Calculated properties

With transition-state theory on optB88-vdW//r2SCAN+rVV10, we obtain for the reaction OH* + pyrrole → NC4H4* + H2O on amorphous HfO2 with 6.7 OH per nm² (1.19 nm² cell, gas at 10 Pa) (remark: r2SCAN+rVV10 missed its lab check on sticking probabilities; an approximate top, which may be no true saddle; one patch of a glass that a learned potential made) a log10 of the net turnover frequency in s⁻¹ at 150 °C, neglecting competing reactions of -3.6, a log10 of the net turnover frequency in s⁻¹ at 250 °C, neglecting competing reactions of -2.2, a log10 of the net turnover frequency in s⁻¹ at 350 °C, neglecting competing reactions of -1.2 and a log10 of the net turnover frequency in s⁻¹ at 450 °C, neglecting competing reactions of -0.5.
With transition-state theory on HSE06-D3(BJ)//r2SCAN+rVV10, we obtain for the reaction N-H* + MoO2Cl2 → N-MoO2Cl* + HCl at a full inhibitor layer of pivalic acid (bound by tBuCOOH + NH2* → C5H9O2* + NH3; 3.4 per nm²), less one molecule per cell, on a-Si3N4 with 4.3 NH2/nm² and 4.3 NH/nm² (1.16 nm² cell, gas at 10 Pa) (remark: not checked against measurements; its edge-sharing tetrahedra may be unusually reactive; one patch of a glass that a learned potential made; the slab has a lower form; with estimated vibrations) a log10 of the net turnover frequency in s⁻¹ at 250 °C, neglecting competing reactions of -4.2, a log10 of the net turnover frequency in s⁻¹ at 400 °C, neglecting competing reactions of -3.7 and a log10 of the net turnover frequency in s⁻¹ at 550 °C, neglecting competing reactions of -3.3.
Calculations on the reaction O-H* + RuO4 → O-RuO3(OH)* at a full inhibitor layer of CF3COOH (bound by CF3COOH + OH* → C2O2F3* + H2O; 3.4 per nm²) on amorphous SiO2 with 4.1 OH per 100 Å² of surface (1.45 nm² cell, gas at 10 Pa) with transition-state theory on r2SCAN+rVV10 (remark: not checked against measurements; one patch of a glass that a learned potential made; the product can fall back, so it assumes a further step that takes 1 s; the slab has a lower form; with estimated vibrations) yield a log10 of the net turnover frequency in s⁻¹ at 150 °C, neglecting competing reactions of -27.9, a log10 of the net turnover frequency in s⁻¹ at 250 °C, neglecting competing reactions of -24.9 and a log10 of the net turnover frequency in s⁻¹ at 350 °C, neglecting competing reactions of -22.8.
With transition-state theory on rev-vdW-DF2//r2SCAN+rVV10, we obtain for the reaction AlMe3 → C3H8Al* + H* (by C-H scission; AlMe3 = trimethylaluminium) at a full inhibitor layer of (dimethylamino)trimethylsilane (bound by SiMe3(NMe2) → SiC5H14N* + ½ H2; 1.9 per nm²) on clean Ru(0001) (1.57 nm² cell, gas at 10 Pa) (remark: not checked against measurements; from a constrained structure, not a true saddle; the inhibitors move aside, over an unknown barrier; the top may be a constrained point on the way into the layer; with estimated vibrations) a log10 of the net turnover frequency in s⁻¹ at 150 °C, neglecting competing reactions of -1.6, a log10 of the net turnover frequency in s⁻¹ at 250 °C, neglecting competing reactions of -1.2 and a log10 of the net turnover frequency in s⁻¹ at 350 °C, neglecting competing reactions of -0.9.
Calculations on the reaction [CH3O3S]* + Mo(CO)6 → [CH3O3S]Mo(CO)5* + CO at a full inhibitor layer of methanesulfonic acid (bound by MeSO3H + OH* → CH3SO3* + H2O; 3.6 per nm²) on amorphous Al2O3 with 7.2 OH per 100 Å² of surface (1.11 nm² cell, gas at 10 Pa) with transition-state theory on optB88-vdW//r2SCAN+rVV10 (remark: not checked against measurements; one patch of a glass that a learned potential made; the slab has a lower form; with estimated vibrations) yield a log10 of the net turnover frequency in s⁻¹ at 150 °C, neglecting competing reactions of -9.4, a log10 of the net turnover frequency in s⁻¹ at 250 °C, neglecting competing reactions of -7.4 and a log10 of the net turnover frequency in s⁻¹ at 350 °C, neglecting competing reactions of -6.0.
With transition-state theory on optB88-vdW//r2SCAN+rVV10, we obtain for the reaction Ru(PhEt)(Et-chd·H)* + H2 → RuH(PhEt)* + Et-chd·H2 on Cu2O(100) with 5.6 bridging OH per nm² (a model of copper's native oxide), carrying the product of O-H* + Ru(PhEt)(Et-chd) → O-Ru(PhEt)(Et-chd·H)* (1.43 nm² cell, gas at 10 Pa) (remark: not checked against measurements; a lower path may exist; a spin crossing wasn't calculated; an unconfirmed saddle; its electronic state is in doubt; the path was followed in a higher electronic state; the saddle may be that of another motion; with estimated vibrations) a log10 of the net turnover frequency in s⁻¹ at 150 °C, neglecting competing reactions of -6.5, a log10 of the net turnover frequency in s⁻¹ at 250 °C, neglecting competing reactions of -4.5, a log10 of the net turnover frequency in s⁻¹ at 350 °C, neglecting competing reactions of -3.1 and a log10 of the net turnover frequency in s⁻¹ at 450 °C, neglecting competing reactions of -2.1.
Calculations on the reaction [C2H3O2]* + HfCp2Cl2 → Cl* + [C2H3O2]Hf(C5H5)2Cl* (HfCp2Cl2 = dichlorobis(cyclopentadienyl)hafnium) at a full inhibitor layer of acetic acid (bound by AcOH → C2H3O2* + ½ H2; 6.7 per nm²), less one molecule per cell, on bare Cu(111) (1.48 nm² cell, gas at 10 Pa) with transition-state theory on optB88-vdW//r2SCAN+rVV10 (remark: not checked against measurements; with estimated vibrations) yield a log10 of the net turnover frequency in s⁻¹ at 150 °C, neglecting competing reactions of -6.6, a log10 of the net turnover frequency in s⁻¹ at 250 °C, neglecting competing reactions of -5.6 and a log10 of the net turnover frequency in s⁻¹ at 350 °C, neglecting competing reactions of -5.0.
Calculations on the reaction [C2H5S]* + HfCp(NMe2)3 → NMe2* + [C2H5S]Hf(C5H5)(NMe2)2 (HfCp(NMe2)3 = (cyclopentadienyl)tris(dimethylamido)hafnium) at a full inhibitor layer of ethanethiol (bound by EtSH → C2H5S* + ½ H2; 6.1 per nm²) on clean W(110) (1.48 nm² cell, gas at 10 Pa) with transition-state theory on r2SCAN+rVV10 (remark: not checked against measurements; from a constrained structure, not a true saddle; the final products' energy is unknown; with estimated vibrations) yield a log10 of the net turnover frequency in s⁻¹ at 150 °C, neglecting competing reactions of -74.2, a log10 of the net turnover frequency in s⁻¹ at 250 °C, neglecting competing reactions of -61.4 and a log10 of the net turnover frequency in s⁻¹ at 350 °C, neglecting competing reactions of -52.6.
With transition-state theory on rev-vdW-DF2//r2SCAN+rVV10, we obtain for the reaction MoO2Cl2 → MoO2Cl* + Cl* at a full inhibitor layer of diethyl sulfide (bound by Et2S → C2H5S* + C2H5*; 2.6 per nm²) on clean Mo(110) (1.54 nm² cell, gas at 10 Pa) (remark: not checked against measurements; the inhibitors move aside, over an unknown barrier; the product can fall back, so it assumes a further step that takes 1 s; with estimated vibrations) a log10 of the net turnover frequency in s⁻¹ at 250 °C, neglecting competing reactions of -5.3, a log10 of the net turnover frequency in s⁻¹ at 400 °C, neglecting competing reactions of -4.1 and a log10 of the net turnover frequency in s⁻¹ at 550 °C, neglecting competing reactions of -3.4.
Calculations on the reaction [C4H9S]* + Ru(EtCp)(dmpd) → dmpd* + [C4H9S]Ru(EtCp) (Ru(EtCp)(dmpd) = (2,4-dimethylpentadienyl)(ethylcyclopentadienyl)ruthenium) at a full inhibitor layer of butanethiol (bound by BuSH → C4H9S* + ½ H2; 5.6 per nm²) on clean TiN(100) surface (1.78 nm² cell, gas at 10 Pa) with transition-state theory on optB88-vdW//r2SCAN+rVV10 (remark: not checked against measurements; from a constrained structure, not a true saddle; the final products' energy is unknown; the reference layer relaxed to a lower form; with estimated vibrations) yield a log10 of the net turnover frequency in s⁻¹ at 150 °C, neglecting competing reactions of -95.3, a log10 of the net turnover frequency in s⁻¹ at 250 °C, neglecting competing reactions of -77.3 and a log10 of the net turnover frequency in s⁻¹ at 350 °C, neglecting competing reactions of -65.1.
With transition-state theory on rev-vdW-DF2//r2SCAN+rVV10, we obtain for the reaction O-H* + Ru(tmm)(CO)3 → O-Ru(CO)3(tmm·H)* (Ru(tmm)(CO)3 = tricarbonyl(trimethylenemethane)ruthenium) at a full inhibitor layer of bis(dimethylamino)dimethylsilane (bound by SiMe2(NMe2)2 + H* → SiC4H12N* + C2H7N; 1.9 per nm²) on amorphous RuO2 film on Ru(0001) bearing 3.8 OH/nm² (model of the native oxide on Ru) (1.57 nm² cell, gas at 10 Pa) (remark: not checked against measurements; from a constrained structure, not a true saddle; its electronic state is in doubt; one patch of a glass that a learned potential made; other bonds change too; the product can fall back, so it assumes a further step that takes 1 s; the true top may be higher; with estimated vibrations) a log10 of the net turnover frequency in s⁻¹ at 150 °C, neglecting competing reactions of -26.1, a log10 of the net turnover frequency in s⁻¹ at 250 °C, neglecting competing reactions of -23.8 and a log10 of the net turnover frequency in s⁻¹ at 350 °C, neglecting competing reactions of -22.3.